Simulation summary

ordered Cd0.75Zn0.25F2 (Pm-3m, #221) / r2SCAN + SOC / valence spin splitting: 0.00 meV / valence spin splitting coefficient α: 0.00 eV Å / conduction spin splitting: 0.00 meV / conduction spin splitting coefficient α: 0.00 eV Å
TlAl(CO3)2 (R-3, #148) / r2SCAN + SOC / valence spin splitting: 0.00 meV / valence spin splitting coefficient α: 0.00 eV Å / conduction spin splitting: 0.00 meV / conduction spin splitting coefficient α: 0.00 eV Å